Simulation summary

1. MgAg4Sn (space group C2/m): r²SCAN average atomic basin volume of magnesium from Bader analysis 6.2 Å³, average atomic basin volume of silver from Bader analysis 20.5 Å³, average atomic basin volume of tin from Bader analysis 23.1 Å³
2. C10H20ClNO3 (space group Cc, monoclinic): r2SCAN+rVV10 average atomic basin volume of carbon from Bader analysis 7.4 Å³, average atomic basin volume of hydrogen from Bader analysis 5.5 Å³, average atomic basin volume of oxygen from Bader analysis 17.0 Å³, average atomic basin volume of nitrogen from Bader analysis 7.3 Å³, average atomic basin volume of chlorine from Bader analysis 34.1 Å³